DFT results

crystal, symmetry, theory, surface energy σ [J m-2]
Mg7BeGa16Si8As32(102), I-42m, DFT-r2SCAN, 0.91